Computed values

Be ZIF with 2-F linkers containing N at the 4,5-positions was studied in PBE-D4, where its refraction index equals 1.282, its static dielectric constant ε$_s$ equals 1.92 and its mass density equals 0.963 g cm⁻³.